1. cubic Sm$_2$MgSe$_4$ (space group #227): r²SCAN+rVV10 (remark: 4f moments left out) net magnetic moment 0.00 μB/atom
2. tetragonal BiSc$_4$Te$_3$ (space group #139): PBEsol net magnetic moment 0.00 μB/atom
3. tetragonal Ag$_2$AlBO$_4$ (space group #82): HSE06 net magnetic moment 0.00 μB/atom
4. cubic Ni$_{21}$Sn$_2$P$_6$ (space group #225): r2SCAN net magnetic moment 0.00 μB/atom
5. cubic HgCd$_3$O$_4$ (space group #221): r2SCAN net magnetic moment 0.00 μB/atom
6. triclinic ScGa$_7$Al$_8$As$_8$P$_8$ (space group #1): r²SCANh net magnetic moment 0.00 μB/atom
7. monoclinic FeGe$_8$As$_7$Te$_{20}$ (space group #8): r²SCAN+rVV10 net magnetic moment 0.00 μB/atom
8. tetragonal V$_4$Mo$_3$Al (space group #123): PBEsol net magnetic moment 0.00 μB/atom